Simulation summary

single Ta atom adsorbed at an A-type, square-microfaceted step of Rh(111)
functional: transition-state theory on RPBE with PBEsol's prefactor
remark: the same calculation in r2SCAN+rVV10 missed its lab check on barriers; the adatom is metastable, as it's lower once it enters or rearranges the surface
rate constant k(25 °C) per path for descent of the step by hopping: 7.9e-09 s⁻¹
rate constant k(100 °C) per path for descent of the step by hopping: 0.00010 s⁻¹
rate constant k(250 °C) per path for descent of the step by hopping: 4.9 s⁻¹
rate constant k(400 °C) per path for descent of the step by hopping: 1900 s⁻¹

single Bi atom adsorbed at an A-type, square-microfaceted step of Pd(111)
functional: transition-state theory on PBEsol
remark: the same calculation in r2SCAN+rVV10 missed its lab check on barriers
rate constant k(25 °C) per path for descent of the step by hopping: 0.056 s⁻¹
rate constant k(100 °C) per path for descent of the step by hopping: 28 s⁻¹
rate constant k(250 °C) per path for descent of the step by hopping: 32000 s⁻¹
rate constant k(400 °C) per path for descent of the step by hopping: 1.6e+06 s⁻¹

single platinum adatom at the B-type step edge, with its triangular microfacet, on zirconium (0001)
functional: transition-state theory on PBEsol
remark: the same calculation in r2SCAN+rVV10 missed its lab check on barriers
rate constant k(25 °C) per path for descent of the step by hopping: 1.3e-13 s⁻¹
rate constant k(100 °C) per path for descent of the step by hopping: 1.5e-08 s⁻¹
rate constant k(250 °C) per path for descent of the step by hopping: 0.0089 s⁻¹
rate constant k(400 °C) per path for descent of the step by hopping: 14 s⁻¹

Co monomer at a close-packed step on Au(100)
functional: transition-state theory on r2SCAN+rVV10
remark: this method missed its lab check on barriers
rate constant k(25 °C) per path for descent of the step by hopping: 5e-07 s⁻¹
rate constant k(100 °C) per path for descent of the step by hopping: 0.0032 s⁻¹
rate constant k(250 °C) per path for descent of the step by hopping: 71 s⁻¹
rate constant k(400 °C) per path for descent of the step by hopping: 18000 s⁻¹

single Sb atom adsorbed at an A-type, square-microfaceted step of Cu(111)
functional: transition-state theory on RPBE with r2SCAN+rVV10's prefactor
remark: the same calculation in r2SCAN+rVV10 missed its lab check on barriers
rate constant k(25 °C) per path for descent of the step by hopping: 120 s⁻¹
rate constant k(100 °C) per path for descent of the step by hopping: 12000 s⁻¹
rate constant k(250 °C) per path for descent of the step by hopping: 2.5e+06 s⁻¹
rate constant k(400 °C) per path for descent of the step by hopping: 4.7e+07 s⁻¹

single Bi atom adsorbed at an A-type, square-microfaceted step of Ti(0001)
functional: transition-state theory on PBEsol
remark: the same calculation in r2SCAN+rVV10 missed its lab check on barriers
rate constant k(25 °C) per path for descent of the step by hopping: 0.00014 s⁻¹
rate constant k(100 °C) per path for descent of the step by hopping: 0.24 s⁻¹
rate constant k(250 °C) per path for descent of the step by hopping: 1100 s⁻¹
rate constant k(400 °C) per path for descent of the step by hopping: 130000 s⁻¹

a single Nb adatom at a close-packed step of Nb(110)
functional: transition-state theory on RPBE with PBEsol's prefactor
remark: the same calculation in r2SCAN+rVV10 missed its lab check on barriers; the slab's magnetism may be an artefact
rate constant k(25 °C) per path for descent of the step by hopping: 5.7e-14 s⁻¹
rate constant k(100 °C) per path for descent of the step by hopping: 8.2e-09 s⁻¹
rate constant k(250 °C) per path for descent of the step by hopping: 0.0061 s⁻¹
rate constant k(400 °C) per path for descent of the step by hopping: 11 s⁻¹

a single Mo adatom at an A step (with a square microfacet) of Ag(111)
functional: transition-state theory on r2SCAN+rVV10
remark: this method missed its lab check on barriers; the adatom is metastable, as it's lower once it enters or rearranges the surface
rate constant k(25 °C) per path for descent of the step by hopping: 21000 s⁻¹
rate constant k(100 °C) per path for descent of the step by hopping: 790000 s⁻¹
rate constant k(250 °C) per path for descent of the step by hopping: 4.9e+07 s⁻¹
rate constant k(400 °C) per path for descent of the step by hopping: 4.8e+08 s⁻¹